Computed values

HfSn3S6Se2 [Pm], neutral vacant Se site (Va_Se) (site 2 of 2), 24-atom host supercell by r²SCAN → calculated energy separation between the highest filled and lowest empty states 0.000 eV
SnGe4S2Te3 [Cm], neutral Te vacancy (site 1 of 3), 30-atom cell by TASK → calculated energy separation between the highest filled and lowest empty states 0.000 eV